{"formula": "trigonal dimagnesium silicate", "sg": "P-3m1", "case": "-2.4% (0001) biaxial strain, out-of-plane dimension fixed", "xc": "MS2", "harmonic mean of the directional hole effective masses [m_e]": 3.372, "strain energy E_s [meV per atom]": 11.27, "mean in-plane normal stress in the tension-positive convention [GPa]": -7.414}
{"formula": "orthorhombic Nb5Ir", "sg": "Cmmm", "xc": "MACE-MPA-0 (machine-learned potential)", "heat of formation [eV/atom]": -0.24}
{"formula": "tetragonal MgSc2Fe", "sg": "P4/mmm", "case": "-2% equibiaxial strain in (001)", "xc": "SevenNet-0 (machine-learned potential)", "mean atomic volume [Å³/atom]": 19.5}
{"formula": "InB2N2Sb", "sg": "P3m1", "xc": "DFT-LDA", "computed VBM–CBM gap [eV]": 0.00}